Calculated properties

Task: estimate the PET-OMat-S (machine-learned potential) result for a sheet of Mo3TeSe5 (remark: doubtful: the cell and its end members may not have kept one structure).
Answer: mixing energy relative to isostructural MoTe₂ and MoSe₂ sheets 5.655 meV per atom

Task: estimate the WC result for a 2D sheet of Mo₃Se₂Te₄ (remark: doubtful: the cell and its end members may not have kept one structure).
Answer: mixing energy relative to isostructural MoTe₂ and MoSe₂ sheets 7.106 meV per atom